DFT (PBEsol) gives α-Mg2SiO4 (-1.6% uniaxial strain along [100]) a hole effective mass (harmonic mean over directions) of 2.043 m₀, an energy relative to the unstrained structure of 1.538 meV atom⁻¹ and an applied uniaxial stress (σ > 0 for tension) of -2.734 GPa.

DFT (PBE) gives MgGeN2 (R-3m, no. 166) a hole effective mass (harmonic mean over directions) of 0.701 m₀, a Hill-averaged shear modulus GH of 144.6 GPa, a Young's modulus E in the Hill approximation of 340.7 GPa, an elastic tensor component C11 of 414.6 GPa and an elastic tensor component C12 of 97.57 GPa.

AM05 predicts that 15R-SiC (R3m) (+1% biaxial strain in the (0001) plane) has a hole effective mass (harmonic mean over directions) of 0.614 m₀. When unstrained SiC (α, P63mc) is measured, the hole mass is 1 m_e (weighted average).

DFT (PBE) predicts that SnSrO3 (P4/mbm, no. 127) (-1.5% biaxial strain in the (001) plane) has a hole effective mass (harmonic mean over directions) of 1.003 m₀, an energy relative to the unstrained structure of 5.188 meV atom⁻¹ and a direction-averaged in-plane stress σip (positive for tension) of -3.866 GPa.

DFT (PBEsol) gives HfGeSi2O8 (Imm2) (at 20 GPa) a hole effective mass (harmonic mean over directions) of 1.466 m₀.

DFT-LDA gives Cd4SSe2Te (Cm, no. 8) a hole effective mass (harmonic mean over directions) of 0.153 m₀.

r²SCAN+D4 gives Al2SeS (P-6m2) (+4.5% biaxial strain in the (0001) plane) a hole effective mass (harmonic mean over directions) of 0.509 m₀.

DFT (PBE) gives a sheet of ZrSSe (on the lattice of SnSSe) a hole effective mass (harmonic mean over directions) of 0.216 m₀.

PBE+D4 gives ordered Mg0.5Hg0.5S (P-4m2, no. 115) a hole effective mass (harmonic mean over directions) of 0.342 m₀.

SCAN predicts that cubic CsGeBr3 (Pm-3m, no. 221) has a hole effective mass (harmonic mean over directions) of 0.060 m₀.

DFT (PBEsol) predicts that Ti2CaSrO6 (I-42m, no. 121) (-3.6% biaxial strain in the (001) plane, other dimensions held) has a hole effective mass (harmonic mean over directions) of 0.832 m₀, an energy relative to the unstrained structure of 40.28 meV atom⁻¹ and a direction-averaged in-plane stress σip (positive for tension) of -17.06 GPa.

revPBE+D3(BJ) predicts that HgSrPBr (Pmm2, no. 25) has a hole effective mass (harmonic mean over directions) of 0.904 m₀, a Hill-averaged shear modulus GH of 10.42 GPa, a Young's modulus E in the Hill approximation of 27.42 GPa, a Poisson's ratio (Voigt–Reuss–Hill average) of 0.316 and a polycrystalline longitudinal sound velocity of 2.581 km/s.

DFT (PBEsol) gives ordered K1.5Li0.5O (Pn-3m, no. 224) a hole effective mass (harmonic mean over directions) of 3.841 m₀.

DFT (PBEsol) predicts that KLiTe (P4/nmm) (+3% biaxial strain in the (001) plane, other dimensions held) (remark: doubtful) has a hole effective mass (harmonic mean over directions) of 0.628 m₀.

DFT (PBE) gives SnGeSi2O8 (C2) (-2.4% biaxial strain in the (100) plane) (remark: doubtful) a hole effective mass (harmonic mean over directions) of 3.362 m₀.

vdW-DF-C09 gives ordered AlAs0.875Sb0.125 (Pm, no. 6) a hole effective mass (harmonic mean over directions) of 0.305 m₀.

PW91 predicts that Ti2ZrPb3O9 (P4mm, no. 99) (-1% uniaxial strain along [001]) has a hole effective mass (harmonic mean over directions) of 0.495 m₀.

LAK gives Al2ScLaO6 (R32, no. 155) a hole effective mass (harmonic mean over directions) of 1.058 m₀.

DFT (PBE) predicts that Y4Sb2Se3 (P-43m, no. 215) (on the lattice of Y4Sb2Te3) has a hole effective mass (harmonic mean over directions) of 0.211 m₀.

DFT (PBE) gives Sn3La2K2O10 (I4/mmm, no. 139) a hole effective mass (harmonic mean over directions) of 2.654 m₀.

PBE+D3(BJ) predicts that PtTiS4 (P2/m, no. 10) (remark: doubtful: the gap is so narrow that the bands may be inverted) has a hole effective mass (harmonic mean over directions) of 0.428 m₀.

WC gives PdK2C2 (P-3m1, no. 164) (-1.5% biaxial strain in the (10-10) plane) (remark: doubtful) a hole effective mass (harmonic mean over directions) of 0.677 m₀.

r²SCAN+D3(BJ) gives ordered MoS0.5Se1.5 (P3m1, no. 156) a hole effective mass (harmonic mean over directions) of 0.874 m₀.

r2SCAN meta-GGA gives ZrGeSi2O8 (C2/m) (at 4 GPa) a hole effective mass (harmonic mean over directions) of 1.492 m₀.

DFT (PBEsol) predicts that TaYO4 (P-4m2, no. 115) has a hole effective mass (harmonic mean over directions) of 1.338 m₀.

LAK gives In2Ba3O3Se3 (Imm2, no. 44) a hole effective mass (harmonic mean over directions) of 0.678 m₀.

DFT-LDA predicts that AlYLa2O6 (C2/m, no. 12) (on the lattice of La2ScAlO6) has a hole effective mass (harmonic mean over directions) of 1.309 m₀.

PBE+D3 gives SnAg2F6 (P-31m, no. 162) (remark: doubtful) a hole effective mass (harmonic mean over directions) of 3.592 m₀.

DFT (PBE) gives AlScLa2O6 (I4/m, no. 87) (on the lattice of Lu2ScAlO6) a hole effective mass (harmonic mean over directions) of 0.969 m₀.

DFT-LDA gives Li2ZrTeO6 (R3) (remark: doubtful) a hole effective mass (harmonic mean over directions) of 2.535 m₀.

DFT-LDA gives Zr3Si3N8 (R3, no. 146) a hole effective mass (harmonic mean over directions) of 1.437 m₀.

DFT (PBE) gives BaSrZr2O6 (Pmm2) (remark: doubtful) a hole effective mass (harmonic mean over directions) of 1.563 m₀.